Computed values

compound, system, method, remark, formation energy (charge +1) [eV], formation energy (charge -1) [eV]
N_O in amorphous In-Ga-Zn-O (In:Ga:Zn = 3:1:1), "O site originally coordinated by Ga (2.00 Å) and three In (2.19, 2.32, 2.34 Å), E_F at the CBM, referenced to ½N₂ and ½O₂", DD-PBE0, "a learned potential made the glass; not checked against measurements, and a related check on crystals missed; one site in one model", 6.06, 3.82